Calculated properties

With r²SCAN, we obtain for P on C's site next to interstitial H in 4H-SiC in P63mc (4H polytype, charge 0, on the C site with 4 Si at 1.89 Å) (remark: such values missed their lab check) an initial-state C 1s core-level binding energy shift relative to the pristine crystal, averaged over 2 atoms at 1.9 Å from the defect center (lower value of 2 inequivalent site types at that distance) of -0.33 eV, an initial-state C 1s core-level binding energy shift relative to the pristine crystal for an atom 1.9 Å from the defect center (higher value of 2 inequivalent site types at that distance) of -0.10 eV, a C 1s binding energy shift from the defect-free crystal in the initial-state approximation, for one atom 3.6 Å from the defect centre (lower value of 2 site types at this distance) of -0.29 eV, an average initial-state C 1s core-level shift (CLS, binding-energy scale) from pristine bulk for 2 atoms in the shell 3.6 Å from the defect center, higher in value of the shell's 2 environments of -0.08 eV, an average change in carbon 1s binding energy from its perfect-crystal value for 2 atoms 4.7 Å from the defect center (initial-state approximation) of -0.23 eV and an initial-state shift in C 1s core-electron binding energy (ΔCEBE) from its perfect-crystal value, for a single atom 4.9 Å from the defect center of 0.15 eV. Calculations on the gas-phase dissociative electron attachment e⁻ + AlMe3(SMe2) → AlMe2(SMe2) + CH3⁻ with r2SCAN-D4//ωB97X-D3(BJ) (remark: not checked against measurements) yield a 0 K thermochemical threshold energy of 3.41 eV. Calculations on the O-site N dopant in a-InGaZnO4 (at an O site originally bonded to Ga at 1.85 Å, Ga at 1.86 Å, Zn at 2.11 Å, Fermi level at the conduction band minimum, against ½N2 and ½O2) with DD-PBE0 (remark: a learned potential made the glass; not checked against measurements, and a related check on crystals missed; one site in one model) yield a defect formation energy E^f[X^q] for q = -1 of 3.30 eV. With r²SCAN, we obtain for interstitial H (charge 0; with a neutral H atom or a hole on O) in amorphous gallium zinc oxide with an atomic Ga:Zn ratio of 1:5 (remark: not checked against measurements; a learned potential made the glass; such forms are almost never the stable ones; some sites aren't minima in HSE06; some sites ionize in HSE06) a total In, Ga and H hyperfine broadening of the ESR signal (1σ), average of 9 sites of 9.0 mT, a minimum standard deviation of the full EPR spectrum due to In, Ga and H hyperfine coupling among 9 sites of 5.1 mT, an rms width of the whole ESR spectrum from In, Ga and H hyperfine splittings (largest of 9 sites) of 12.0 mT and a site-to-site scatter (1σ, 9 sites) in the standard deviation of the entire EPR pattern arising from In, Ga and H hyperfine interactions of 2.5 mT. Calculations on the decomposition of adsorbed SiCl3N(C(CH3)(NCH3))(CH3) to adsorbed Me-amd and SiCl3 on Si-terminated IrSi(011) (lattice parameters b < a < c) (Me-amd: N,N'-dimethylacetamidinate) with rev-vdW-DF2 (remark: this method missed its lab check; only an estimate, as no saddle converged) yield an ETS − E(gas-phase reactant) of -0.74 eV. Calculations on the reaction RhCl(CO)2(g) + 1/3 Al(CH3)3(g) → Rh(s) + 1/3 AlCl3(g) + 1/2 C2H6(g) + 2 CO(g) with ωB97M(2) with measured sublimation enthalpies (remark: the same calculation in ωB97M-V missed its lab check) yield a heat of reaction at 298 K (ΔH) of -1.54 eV. Calculations on AlMe3 adsorbed on Si0.5Ge0.5(100), with OH on each dimer's Si and H on its Ge, on alternate sides of the row (coverage 0.82 per nm², intact) with HSE06-D3//r2SCAN+rVV10 (remark: not checked against measurements; one random arrangement of the alloy; counts from the monomer, though the vapour can be largely dimers; at best metastable, as a reacted form is lower in r2SCAN+rVV10) yield an adsorbate binding energy Eb (more negative = stronger binding) of -1.44 eV. Calculations on adsorbed InCl3 on the distorted bare c-TaN(100) surface (coverage 0.65 per nm², intact) with rev-vdW-DF2 (remark: the same calculation in r2SCAN+rVV10 missed its lab check; partly dissociated, with a bond stretched by over 18%; the thin slab distorts; counts from the monomer, though the vapour can be largely dimers; the surface is metastable, as it has a lower form; at best metastable, as a reacted form is lower in r2SCAN+rVV10) yield an adsorbate binding energy Eb (more negative = stronger binding) of -5.14 eV. With transition-state theory on rev-vdW-DF2//r2SCAN+rVV10, we obtain for the etch step (*O)3SiF + HCl(g) → (*O)2SiClF + *OH (HCl breaking the Si-O back bond) on amorphous SiO2 with 4.1 OH per nm² (at a site where one Si atom starts bonded to F at 1.58, O at 1.60, O at 1.61, O at 1.63 Å, 1.45 nm² cell) (remark: r2SCAN+rVV10 missed its lab check on barriers; one patch of a glass that a learned potential made; one site of one small amorphous model; the reference surface relaxed to a lower form; the surface is metastable, as it has a lower form) a lg(r/s⁻¹) per free surface site at 25 °C, starting from the gas at a pressure of 1 Torr of -15.3, a lg(r/s⁻¹) per free surface site at 250 °C, starting from the gas at a pressure of 1 Torr of -7.8, a lg(r/s⁻¹) per free surface site at 600 °C, starting from the gas at a pressure of 1 Torr of -3.7, a log10 k_ads→TS (s⁻¹) at 25 °C, adsorbed state as reactant of -9.6, a log10 k_ads→TS (s⁻¹) at 250 °C, adsorbed state as reactant of -0.3 and a log10 k_ads→TS (s⁻¹) at 600 °C, adsorbed state as reactant of 4.6. With PBE0-D3(BJ)//ωB97X-D3(BJ), we obtain for the gas-phase dissociative ionization e⁻ + HNEtMe → CH2NHMe⁺ + CH3 + 2 e⁻ (parent molecule: ethylmethylamine) a 0 K thermochemical threshold energy of 9.27 eV. With rev-vdW-DF2//r2SCAN+rVV10, we obtain for the reaction MoCp2H2 → MoH(C5H5)2* + H* (MoCp2H2 = bis(cyclopentadienyl)dihydridomolybdenum) at a full inhibitor layer of acetic acid (bound by AcOH → C2H3O* + O* + ½ H2; 3.9 per nm²), less one molecule per cell, on clean Mo(110) (1.54 nm² cell) (remark: not checked against measurements; the inhibitors move aside, over an unknown barrier) a reaction energy from the separated reactants to the adsorbed products of -0.97 eV. Calculations on a metal-ferroelectric-metal stack of (001)-oriented P4mm BaTiO3 and Au(001) electrodes at zero bias (17 cation planes thick, ending in TiO2, fcc Au strained to fit the film, abrupt single-domain model) with RPBE on r2SCAN+rVV10 geometries (remark: the same calculation in r2SCAN+rVV10 missed its lab check; sensitive to the k-mesh; carriers spilled into the film in r2SCAN+rVV10, so barriers and fields reflect a pinned band edge, not the interface; includes any change in the interface's bonding) yield a change in electron Schottky barrier height on polarization reversal (P away from minus toward the electrode) of 0.16 eV. With transition-state theory on optB88-vdW//r2SCAN+rVV10, we obtain for the reaction HfCp(NMe2)3 → Hf(C5H5)(NMe2)2* + NMe2* (HfCp(NMe2)3 = (cyclopentadienyl)tris(dimethylamido)hafnium) at a full inhibitor layer of CF3COOH (bound by CF3COOH → C2O2F3* + ½ H2; 6.1 per nm²), less one molecule per cell, on clean Cu(111) (1.48 nm² cell, gas at 10 Pa) (remark: not checked against measurements; a surface atom is drawn up, over an unknown barrier; from a constrained structure, not a true saddle; the adsorbed precursor is ionized, so this holds only at about one per cell; the inhibitors move aside, over an unknown barrier; with estimated vibrations) a lg(k/s⁻¹) for the reaction starting from the adsorbed state, 250 °C of -3.5. With r2SCAN+rVV10, we obtain for the reaction Si-N + H2O → Si-OH + H-N of one molecule with one Si-N bond in amorphous SiCN:H with a hydrogen content of 39 at.% (simulation cell Si36N22C28H54) (at one 1.72 Å bond picked as typical, with the attacked Si bonded to 3 N and 1 C, and the leaving N to 1 H and 2 Si at angles of 118° and 128° to the bond, in the product) (remark: the glass is a bond-switching model) a Si(attacked)–N(leaving) distance of 3.52 Å, a distance from the molecule-derived O to the attacked Si site of 1.61 Å, an O(molecule)–H(transferred) distance of 2.62 Å and a distance of the transferred hydrogen atom from the leaving nitrogen atom of 1.03 Å. Calculations on As on Al's site in zinc-blende AlP in F-43m (neutral, 1e20 defects/cm³) with HSE06 (partly with r2SCAN force constants) + T-matrix and Boltzmann transport (remark: the same calculation in r2SCAN missed its lab check; from a small supercell, whose images affect the defect strongly) yield a mean phonon-defect scattering rate at 1 THz (force-constant perturbation only) of 1.3 ns⁻¹, a mean phonon-defect scattering rate at 1.5 THz (force-constant perturbation only) of 9.3 ns⁻¹, a mean phonon-defect scattering rate at 2 THz (force-constant perturbation only) of 56 ns⁻¹, a mean phonon-defect scattering rate at 3 THz (force-constant perturbation only) of 240 ns⁻¹, a mean phonon-defect scattering rate at 4 THz (force-constant perturbation only) of 100 ns⁻¹ and a mean phonon-defect scattering rate at 6 THz (force-constant perturbation only) of 47 ns⁻¹. With harmonic transition-state theory on RPBE//rev-vdW-DF2, we obtain for the reaction IrO(EtCp)* → Ir(EtCp)* + O* on Ir(211) a lg(k_fwd/s⁻¹) at 200 °C of 8.6, a lg(k_fwd/s⁻¹) at 300 °C of 9.4, a lg(k_fwd/s⁻¹) at 400 °C of 9.9 and a log10 of the reverse rate constant in s⁻¹ at 300 °C, per site at unit coverages of 0.5.